DFT results

ordered Cd0.8Zn0.2S0.6Se0.4 in R3m, No. 160, +2.4% biaxial strain parallel to (0001)
functional: mBJ
hole mass (harmonic mean over directions): 0.588 m_e

BN in P-6m2, No. 187, (0001) plane strained biaxially by +3%, remaining dimensions unchanged
functional: LDA
remark: doubtful: the k-points may have missed a band edge, or a crossing of bands
mean electron mass: 0.76 electron masses